We ran SevenNet-0 (machine-learned potential) on a neutral V_N center in tetragonal Mg1 N1 O1 Sc1 [P4/mmm, #123] (32 atoms per supercell, pure elements as reference) and found that its defect formation energy is 4.00 eV.
When a neutral V_Mn center (site 1 of 2) in tetragonal Mn3 N1 Pt1 [P-4m2, #115] (40 atoms per supercell, pure elements as reference) is calculated with r2SCAN+rVV10, the defect formation energy is 1.75 eV.